{"compound": "Mg5Zn4", "space_group": "#139", "method": "BEEF-vdW", "density of states within about 0.4 eV of the Fermi energy [states/eV per atom]": 0.353}